DFT results

crystal, space group, case, functional, remark, result
α-quartz O₂Si, -, "zirconium–sulfur complex (Zr_{Si}–S_{O}), net spin 0 μB at charge +2 and 1 μB at charge +1, in a metastable form at charge +2", DD-r2SCAN, it has rearranged away from the named sites; a lower electronic state was found; one vibration describes it poorly; such values missed their lab check, "SHR in charge state +2, from the geometry of charge state +1 57; effective phonon energy ħΩ in charge state +2, along the +2/+1 configuration coordinate 41 meV; SHR in charge state +1, from the geometry of charge state +2 180; effective phonon energy ħΩ in charge state +1, along the +2/+1 configuration coordinate 21 meV; emission linewidth at 0 K for electron capture by the +2 charge state 0.79 eV"
hexagonal La₂O₃, P3̄m1, "iron-for-lanthanum substitution (Fe_{La}), net spin 5 μB at charge 0 and 4 μB at charge -1", HSE06, one vibration describes it poorly; such values missed their lab check, "SHR in charge state 0, from the geometry of charge state -1 34; effective phonon energy ħΩ in charge state 0, along the 0/-1 configuration coordinate 52 meV; SHR in charge state -1, from the geometry of charge state 0 48; effective phonon energy ħΩ in charge state -1, along the 0/-1 configuration coordinate 23 meV"
4H-SiC, P63mc, "Mg on Si's site next to interstitial F, on the hexagonal site of Si, net spin 0 μB at charge -1 and 1 μB at charge -2, in a metastable form at charge -1", HSE06, a lower electronic state was found; one charge is never the lowest (negative U); one vibration describes it poorly; such values missed their lab check, "SHR in charge state -1, from the geometry of charge state -2 40; effective phonon energy ħΩ in charge state -1, along the -1/-2 configuration coordinate 40 meV; effective phonon energy ħΩ in charge state -2, along the -1/-2 configuration coordinate 47 meV"
monoclinic O₂Zr, -, "arsenic-for-oxygen substitution (As_{O}), on the O site with 3 Zr neighbours at a mean 2.09 Å, net spin 0 μB at charge +7 and 1 μB at charge +6", DD-r2SCAN, it has rearranged away from the named sites; one charge is never the lowest (negative U); an unsure charge correction; one vibration describes it poorly; such values missed their lab check, "SHR in charge state +7, from the geometry of charge state +6 62; effective phonon energy ħΩ in charge state +7, along the +7/+6 configuration coordinate 35 meV; SHR in charge state +6, from the geometry of charge state +7 69; effective phonon energy ħΩ in charge state +6, along the +7/+6 configuration coordinate 29 meV"